* InLaF6 (space group Fm-3m, cubic), +2% equibiaxial strain in (001): HSE06 hybrid DFT volume 22 Å³ per atom